Calculated properties

- monoclinic ZrO2 (space group P21/c), (010) surface plane, film 5.2 angstroms in thickness: HSE06@PBE ionization energy 5.1 eV
- Ga3In2AlAs6 (space group P31m), (10-10) surface plane, film 12.3 angstroms in thickness: HSE06@PBE ionization energy 5.3 eV